{"formula": "a-Ta-Te-O (cation ratio Ta:Te = 87:13)", "xc": "r²SCAN+rVV10", "remark": "a learned potential made the glass; this method failed its lab check; its conductivities tend to be low", "kAF (T = 300 K) [W m-1 K-1]": 0.620, "heat diffusivity at 300 K [mm²/s]": 0.295}
{"formula": "amorphous tantalum titanium oxide (Ta0.6Ti0.4O2.3)", "xc": "r²SCAN+rVV10", "remark": "a learned potential made the glass; this method failed its lab check; its conductivities tend to be low", "kAF (T = 300 K) [W m-1 K-1]": 0.829, "heat diffusivity at 300 K [mm²/s]": 0.347}
{"formula": "amorphous As24S76", "xc": "r²SCAN+rVV10", "remark": "a learned potential made the glass; this method failed its lab check; its conductivities tend to be low", "kAF (T = 300 K) [W m-1 K-1]": 0.167, "heat diffusivity at 300 K [mm²/s]": 0.120}
{"formula": "a-Si35.8Al4.9O20.2N39.2", "xc": "r²SCAN+rVV10", "remark": "a learned potential made the glass; this method failed its lab check; its conductivities tend to be low", "kAF (T = 300 K) [W m-1 K-1]": 1.31, "heat diffusivity at 300 K [mm²/s]": 0.632}
{"formula": "a-Hf31.9Al3.5O55.5N9", "xc": "r²SCAN+rVV10", "remark": "a learned potential made the glass; this method failed its lab check; its conductivities tend to be low", "kAF (T = 300 K) [W m-1 K-1]": 0.804, "heat diffusivity at 300 K [mm²/s]": 0.321}
{"formula": "a-Si21.9Al13.7Zr3.5O40.2N20.7", "xc": "r²SCAN+rVV10", "remark": "a learned potential made the glass; this method failed its lab check; its conductivities tend to be low", "kAF (T = 300 K) [W m-1 K-1]": 1.08, "heat diffusivity at 300 K [mm²/s]": 0.511}
{"formula": "a-ZTO (Sn:Zn = 59:41)", "xc": "r²SCAN+rVV10", "remark": "a learned potential made the glass; this method failed its lab check; its conductivities tend to be low", "kAF (T = 300 K) [W m-1 K-1]": 0.818, "heat diffusivity at 300 K [mm²/s]": 0.315}
{"formula": "a-Se-Ge-Te (39 at.% Ge and 21 at.% Te, balance Se)", "xc": "r²SCAN+rVV10", "remark": "a learned potential made the glass; this method failed its lab check; its conductivities tend to be low", "kAF (T = 300 K) [W m-1 K-1]": 0.150, "heat diffusivity at 300 K [mm²/s]": 0.115}
{"formula": "amorphous Zr92Hf8 oxide", "xc": "r²SCAN+rVV10", "remark": "a learned potential made the glass; this method failed its lab check; its conductivities tend to be low", "kAF (T = 300 K) [W m-1 K-1]": 1.04, "heat diffusivity at 300 K [mm²/s]": 0.411}
{"formula": "amorphous Al45Si28Sr27 oxide", "xc": "r²SCAN+rVV10", "remark": "a learned potential made the glass; this method failed its lab check; its conductivities tend to be low", "kAF (T = 300 K) [W m-1 K-1]": 0.807, "heat diffusivity at 300 K [mm²/s]": 0.403}
{"formula": "amorphous tantalum zirconium niobium oxide (Ta0.72Zr0.23Nb0.05O2.385)", "xc": "r²SCAN+rVV10", "remark": "a learned potential made the glass; this method failed its lab check; its conductivities tend to be low", "kAF (T = 300 K) [W m-1 K-1]": 0.696, "heat diffusivity at 300 K [mm²/s]": 0.315}
{"formula": "a-IGTO (Sn:Ga:In = 75:16:9)", "xc": "r²SCAN+rVV10", "remark": "a learned potential made the glass; this method failed its lab check; its conductivities tend to be low", "kAF (T = 300 K) [W m-1 K-1]": 0.777, "heat diffusivity at 300 K [mm²/s]": 0.324}
{"formula": "amorphous Ge21In15Te64", "xc": "r²SCAN+rVV10", "remark": "a learned potential made the glass; this method failed its lab check; its conductivities tend to be low", "kAF (T = 300 K) [W m-1 K-1]": 0.138, "heat diffusivity at 300 K [mm²/s]": 0.115}
{"formula": "amorphous silicon aluminum boron barium oxide (Si0.52Al0.3B0.1Ba0.08O1.72)", "xc": "r²SCAN+rVV10", "remark": "a learned potential made the glass; this method failed its lab check; its conductivities tend to be low", "kAF (T = 300 K) [W m-1 K-1]": 0.838, "heat diffusivity at 300 K [mm²/s]": 0.459}
{"formula": "amorphous indium germanium hafnium oxide (In0.65Ge0.22Hf0.13O1.675)", "xc": "r²SCAN+rVV10", "remark": "a learned potential made the glass; this method failed its lab check; its conductivities tend to be low", "kAF (T = 300 K) [W m-1 K-1]": 0.740, "heat diffusivity at 300 K [mm²/s]": 0.304}
{"formula": "a-GeTe6", "xc": "r²SCAN+rVV10", "remark": "a learned potential made the glass; this method failed its lab check; its conductivities tend to be low", "kAF (T = 300 K) [W m-1 K-1]": 0.131, "heat diffusivity at 300 K [mm²/s]": 0.116}
{"formula": "a-Si32.1Al8.5O23.7N35.6", "xc": "r²SCAN+rVV10", "remark": "a learned potential made the glass; this method failed its lab check; its conductivities tend to be low", "kAF (T = 300 K) [W m-1 K-1]": 1.27, "heat diffusivity at 300 K [mm²/s]": 0.609}
{"formula": "a-ITZO (Zn:Sn:In = 75:20:5)", "xc": "r²SCAN+rVV10", "remark": "a learned potential made the glass; this method failed its lab check; its conductivities tend to be low", "kAF (T = 300 K) [W m-1 K-1]": 0.774, "heat diffusivity at 300 K [mm²/s]": 0.289}
{"formula": "a-(Si0.89Ge0.11)O2", "xc": "r²SCAN+rVV10", "remark": "a learned potential made the glass; this method failed its lab check; its conductivities tend to be low", "kAF (T = 300 K) [W m-1 K-1]": 0.860, "heat diffusivity at 300 K [mm²/s]": 0.521}
{"formula": "a-Zr28.4Ba9.5O54.1N8.1", "xc": "r²SCAN+rVV10", "remark": "a learned potential made the glass; this method failed its lab check; its conductivities tend to be low", "kAF (T = 300 K) [W m-1 K-1]": 0.752, "heat diffusivity at 300 K [mm²/s]": 0.344}
{"formula": "amorphous Al53Y47 oxynitride with 39% N", "xc": "r²SCAN+rVV10", "remark": "a learned potential made the glass; this method failed its lab check; its conductivities tend to be low", "kAF (T = 300 K) [W m-1 K-1]": 0.910, "heat diffusivity at 300 K [mm²/s]": 0.403}
{"formula": "a-IGZO (Zn:Ga:In = 67:25:8)", "xc": "r²SCAN+rVV10", "remark": "a learned potential made the glass; this method failed its lab check; its conductivities tend to be low", "kAF (T = 300 K) [W m-1 K-1]": 0.767, "heat diffusivity at 300 K [mm²/s]": 0.289}
{"formula": "a-Si29Ca6.8Y4.4O36.5N23.3", "xc": "r²SCAN+rVV10", "remark": "a learned potential made the glass; this method failed its lab check; its conductivities tend to be low", "kAF (T = 300 K) [W m-1 K-1]": 0.881, "heat diffusivity at 300 K [mm²/s]": 0.436}
{"formula": "amorphous aluminum germanium strontium oxide (Al0.53Ge0.36Sr0.11O1.625)", "xc": "r²SCAN+rVV10", "remark": "a learned potential made the glass; this method failed its lab check; its conductivities tend to be low", "kAF (T = 300 K) [W m-1 K-1]": 0.860, "heat diffusivity at 300 K [mm²/s]": 0.379}